[isotropic Eliashberg theory in PBEsol] tetragonal germanium arsenide: superconducting transition temperature from isotropic Eliashberg theory = 0.8 K
[isotropic Eliashberg theory in r2SCAN] ThAu2Pb (Fm-3m, no. 225): superconducting transition temperature from isotropic Eliashberg theory = 0.3 K
[isotropic Eliashberg theory in PBEsol] PaGa3 (Pm-3m, no. 221): superconducting transition temperature from isotropic Eliashberg theory = 0.0 K
[isotropic Eliashberg theory in PBEsol] La2CCl (R-3m, no. 166): superconducting transition temperature from isotropic Eliashberg theory = 0.3 K
[isotropic Eliashberg theory in PBEsol] Zr2Nb3Mo (R-3m, no. 166): superconducting transition temperature from isotropic Eliashberg theory = 7.3 K
[isotropic Eliashberg theory in r2SCAN] ZrTiNb4 (P-3m1, no. 164): superconducting transition temperature from isotropic Eliashberg theory = 13.8 K
[isotropic Eliashberg theory in PBEsol] half-Heusler MgNiBi (F-43m): superconducting transition temperature from isotropic Eliashberg theory = 0.0 K
[isotropic Eliashberg theory in PBEsol] LiIr3 (Imm2, no. 44): superconducting transition temperature from isotropic Eliashberg theory = 0.6 K
[isotropic Eliashberg theory in PBEsol] LiRu2Rh2 (R-3m, no. 166): superconducting transition temperature from isotropic Eliashberg theory = 0.0 K
[isotropic Eliashberg theory in r2SCAN] BaIr2BP (I4mm, no. 107): superconducting transition temperature from isotropic Eliashberg theory = 0.0 K
[isotropic Eliashberg theory in PBEsol] rocksalt lutetium bismuthide (Fm-3m, no. 225): superconducting transition temperature from isotropic Eliashberg theory = 0.0 K
[isotropic Eliashberg theory in PBEsol] C15 Laves phase BaPd2 (Fd-3m): superconducting transition temperature from isotropic Eliashberg theory = 0.0 K